* Cr(C$_{2}$H$_{8}$N$_{2}$)(OH)(H$_{2}$O)$_{3}$²⁺ (aq), octahedral, quartet, ligand bound by 2 amine N; ligand, in any protonation state: ethylenediamine: B3LYP-D4/C-PCM with 12 explicit outer waters average Cr–N(amino) bond distance 2.083 angstrom, mean Cr–OH bond distance 1.926 angstrom, mean Cr–O(water) bond distance 2.032 angstrom, number of H-bonds donated by the solute to the outer waters 7, hydrogen-bond number N$_{HB}$ (donor: outer waters, acceptor: solute) 4